DFT results

compound & case & theory & remark & shortest bond length of the Na atom, to O, charge state +1 [Å] \\
\hline
interstitial Na near the interface of SiO2 on Si3N4 & 2.9 Å into the amorphous SiO2 from interface 2, bonded to 6 O at charge +1 & HSE06 & one site in one model & 2.371 \\